isolated neutral O–Ti atom pair, lowest electronic state found, unrestricted calculation; scalar-relativistic Hartree-Fock (remark: unlike r2SCAN's); net number of unpaired spins at a separation of 0.35 Å: 2; net number of unpaired spins at a separation of 0.4 Å: 2
an isolated pair of neutral K and Ge atoms, lowest electronic state found, spin-unrestricted; scalar-relativistic LDA (remark: unlike r2SCAN's); net number of unpaired spins at a separation of 0.3 Å: 1
isolated neutral C–Cd atom pair, lowest electronic state found, unrestricted calculation; scalar-relativistic Hartree-Fock (remark: unlike r2SCAN's); net number of unpaired spins at a separation of 0.15 Å: 0.00
an isolated pair of neutral P and Nb atoms, lowest electronic state found, spin-unrestricted; scalar-relativistic Hartree-Fock (remark: unlike r2SCAN's); net number of unpaired spins at a separation of 0.2 Å: 2; net number of unpaired spins at a separation of 1.1 Å: 4; net number of unpaired spins at a separation of 1.2 Å: 4